DFT results

Within RPBE//rev-vdW-DF2, the (210) facet of RuSi (space group Pm-3m, no. 221) (outer planes as cut: Si/Ru/Si/Ru at depths of 0.0/0.7/1.3/2.0 Å) (remark: not checked against measurements) is found to have an electron work function of 4.5 eV.

An O atom (bonded to 2 In and 1 Ga; 2.71 Å from the defect) at interstitial H (charge -1; as H on metal; nearest metals In at 1.8 Å, In at 2.0 Å, Ga at 2.8 Å, In at 3.1 Å and Zn at 3.2 Å) in In-Ga-Zn oxide (amorphous, 2:2:1 metal atomic ratio) was studied in r2SCAN meta-GGA (remark: such values missed their lab check; a learned potential made the glass; usually not the lowest form at this charge; the sign means little, as η is near 1), where its ¹⁷O quadrupole coupling C_Q (eQV_zz/h) equals -3.65 MHz and its η (EFG) equals 0.94.

gaseous WH6 (name: tungsten hexahydride) was studied in binary-encounter-Bethe (BEB) theory on Hartree-Fock orbitals with an ωB97M-V threshold (remark: not checked against measurements; Hartree-Fock's electronic state may differ from DFT's), where its total electron ionization cross section at 100 eV equals 7.79 Å², its total electron ionization cross section at 200 eV equals 5.97 Å², its total electron ionization cross section at 500 eV equals 3.42 Å² and its total electron ionization cross section at 1000 eV equals 2.06 Å².

the reaction H2* + O* → OH* + H* on Si-terminated hexagonal MoSi2(10-11) was studied in r²SCAN+rVV10//rev-vdW-DF2 (remark: not checked against measurements), where its reaction energy relative to isolated adsorbed species, without coadsorbate interactions equals -0.75 eV.